Simulation summary

| formula | system | theory | remark | result |
|---|---|---|---|---|
| W(NtBu)2(NMe2)2 adsorbed on hydroxylated monoclinic HfO2(-111), with 2.3 terminal OH and 2.3 bridging OH per nm² | not dissociated, surface concentration 0.57E14 cm-2 | ωB97M-V//r2SCAN+rVV10 | not checked against measurements; at best metastable, as a reacted form is lower in r2SCAN+rVV10 | adsorption energy (negative if bound) -2.34 eV |
| adsorbed Al(CH3)3 on Al3Sc(111) (mixed Al/Sc termination, Al precoverage 16.4 nm⁻²) | lateral cell area: 1.16 nm² | optB88-vdW//rev-vdW-DF2 | the same calculation in rev-vdW-DF2 missed its lab check on clean surfaces; the surface itself rearranges; an adsorbed state may be short-lived | adsorption energy (negative if bound) -1.23 eV; change in adsorption energy from the clean surface (positive if weaker) -0.13 eV |
| Al/Ni-terminated NiAl(110) with adsorbed CH3NC(CH3)NCH2 | - | r2SCAN+rVV10//rev-vdW-DF2 | the same calculation in rev-vdW-DF2 missed its lab check | adsorption energy (negative if bound) -2.71 eV; formation energy (against CH4(g), NH3(g) and H2(g)) 4.21 eV |
| HfCp(NMe2)3 adsorbed on 4H-SiC(0001), with one OH on each top Si atom | not dissociated, surface concentration 1.02E14 cm-2 | r2SCAN+rVV10 | not checked against measurements; an idealized termination | adsorption energy (negative if bound) -0.80 eV |
| CO2(ads) on Ru(10-11) | - | rev-vdW-DF2 | this method missed its lab check | adsorption energy (negative if bound) -0.86 eV; formation energy (against H2O(g), CH4(g) and H2(g)) 1.13 eV |
| NH2 adsorbed on β-Si3N4(0001) with 6.0 OH and 6.0 NH per nm² | coverage 0.67 per nm², intact | r2SCAN+rVV10 | not checked against measurements; the surface is metastable, as it has a lower form | adsorption energy (negative if bound) -0.55 eV |
| C2H2 adsorption complex on clean Mo(110) | not dissociated, surface concentration 0.89E14 cm-2 | RPBE | the same calculation in r2SCAN+rVV10 missed its lab check | adsorption energy (negative if bound) -3.45 eV |
| MgCp2 adsorbed on amorphous Al2O3 with 7.2 OH per nm² | not dissociated, surface concentration 0.90E14 cm-2 | RPBE-D3//r2SCAN+rVV10 | not checked against measurements; partly dissociated, with a bond stretched by over 18%; one small patch, and a learned potential made the glass; the surface is metastable, as it has a lower form; a bond of the surface opens | adsorption energy (negative if bound) -1.86 eV |
| HCOOH on unpassivated CoSi2(111), Si-Co-Si trilayer-terminated | not dissociated, surface concentration 0.91E14 cm-2 | rev-vdW-DF2 | not checked against measurements; at best metastable, as a reacted form is lower in r2SCAN+rVV10 | adsorption energy (negative if bound) -0.66 eV |
| H2O adsorbed on GaN(0001), with NH2 on three in four of the top Ga atoms and NH3 on the rest | coverage 0.95 per nm², intact | RPA@PBEsol//r2SCAN+rVV10 | not checked against measurements; the slab has an unscreened polarization field | adsorption energy (negative if bound) -0.23 eV |
| CF/C54-TiSi2(001) adsorption system with a bare substrate | not dissociated, surface concentration 0.64E14 cm-2 | rev-vdW-DF2 | not checked against measurements; may include a relaxation of the slab itself; the thin slab distorts; the surface is metastable, as it has a lower form; at best metastable, as a reacted form is lower in r2SCAN+rVV10 | adsorption energy (negative if bound) -5.15 eV |
| F2 adsorbate on a substrate-free MoS2 monolayer | not dissociated, surface concentration 0.72E14 cm-2 | HSE06-D3//r2SCAN+rVV10 | not checked against measurements; at best metastable, as a reacted form is lower in r2SCAN+rVV10 | adsorption energy (negative if bound) -0.07 eV |
| N(CH3)3/γ-TiAl(110) (Al-terminated) | - | RPBE//rev-vdW-DF2 | the same calculation in rev-vdW-DF2 missed its lab check | adsorption energy (negative if bound) -0.32 eV; formation energy (against CH4(g), NH3(g) and H2(g)) 2.85 eV |
| ZnMe2 adsorbed on bare RuAl(110) | coverage 1.00 per nm², intact | rev-vdW-DF2 | the same calculation in r2SCAN+rVV10 missed its lab check; at best metastable, as a reacted form is lower in r2SCAN+rVV10 | adsorption energy (negative if bound) -1.45 eV |
| adsorbed BCl3 on a dried amorphous SiO2 surface having strained, exposed Si atoms and 1.4 free OH groups per nm² | not dissociated, surface concentration 0.69E14 cm-2 | RPBE-D3//r2SCAN+rVV10 | the same calculation in r2SCAN+rVV10 missed its lab check; one small patch, and a learned potential made the glass; the surface is metastable, as it has a lower form; at best metastable, as a reacted form is lower in r2SCAN+rVV10 | adsorption energy (negative if bound) -0.28 eV |
| AsH3 adsorbed on bare MgO(100) | coverage 0.71 per nm², intact | rev-vdW-DF2//r2SCAN+rVV10 | not checked against measurements | adsorption energy (negative if bound) -0.24 eV |
| H2O/SrO-terminated tetragonal SrTiO3(001) (clean) | not dissociated, surface concentration 0.83E14 cm-2 | ωB97M-V//r2SCAN+rVV10 | the real surface's reconstruction is left out; at best metastable, as a reacted form is lower in r2SCAN+rVV10 | adsorption energy (negative if bound) -0.99 eV |
| Sn(NMe2)4 adsorbed on Si(111), with one CH3 on each top Si atom | not dissociated, surface concentration 0.87E14 cm-2 | r2SCAN+rVV10 | not checked against measurements | adsorption energy (negative if bound) -0.55 eV |
| SF6 on the clean bixbyite In2O3(111) surface | not dissociated, surface concentration 0.56E14 cm-2 | rev-vdW-DF2//r2SCAN+rVV10 | not checked against measurements | adsorption energy (negative if bound) -0.26 eV |
| SiCl4 surface species on an WSi2(112) slab (tetragonal, Si-terminated) | - | optB88-vdW//rev-vdW-DF2 | the same calculation in rev-vdW-DF2 missed its lab check | adsorption energy (negative if bound) -0.52 eV; formation energy (against HCl(g), SiH4(g) and H2(g)) -3.78 eV |
| Mo(NMe2)4 adsorbed on TiN(111), with a full layer of NH in the places of the next N | coverage 1.08 per nm², intact | rev-vdW-DF2 | not checked against measurements; an idealized termination | adsorption energy (negative if bound) -0.64 eV |
| TaF5 on the hydroxylated (-111) facet of monoclinic-phase ZrO2 bearing 4.5 bridging OH nm⁻² | not dissociated, surface concentration 0.75E14 cm-2 | RPBE-D3//r2SCAN+rVV10 | not checked against measurements; counts from the monomer, though the vapour can be largely dimers; a bond of the surface opens | adsorption energy (negative if bound) -2.59 eV |
| SiMe2(NMe2)2 adsorbed on amorphous InGaZnO4 with 6.9 OH per nm² | not dissociated, surface concentration 0.86E14 cm-2 | r2SCAN+rVV10 | not checked against measurements; one small patch, and a learned potential made the glass; the surface is metastable, as it has a lower form; a bond of the surface opens | adsorption energy (negative if bound) -1.29 eV |
| atomic H adsorbed on bare θ-TaN(0001), ending in Ta | at an adsorbate coverage of 1.12 per square nanometre | RPA@PBEsol//r2SCAN+rVV10 | not checked against measurements; the surface is metastable, as it has a lower form | adsorption energy (negative if bound) -3.66 eV |